| Crystal | Symmetry | System | Functional | Result |
|---|---|---|---|---|
| CoCuPd8 | Cmmm | at 6 GPa | DFT-HSE06 | total magnetic moment per atom 0.47 μ_B/atom |
| Ti3Mo | Amm2 | - | DFT-PBEsol | D(E) averaged from about 0.2 eV below to about 0.2 eV above EF 1.371 states/eV per atom; average vF 2.522 10⁵ m/s; Hill shear modulus 40.42 GPa; E_VRH 110.6 GPa; unscreened plasma energy averaged over polarisation directions 4.458 eV; directionally averaged resistivity–mean free path product 7.713 10⁻¹⁶ Ω m² |